Computed values

| compound | symmetry | case | experiment | functional | theoretical minimum direct energy gap [eV] |
|---|---|---|---|---|---|
| rock-salt rubidium chloride | Fm-3m | cell parameters taken from KCl | unstrained RbCl (rocksalt, Fm-3m): band gap 8.2 eV (80 K, direct, Γ15(3/2)-Γ1 interband threshold, optical absorption) | RPBE | 5.350 |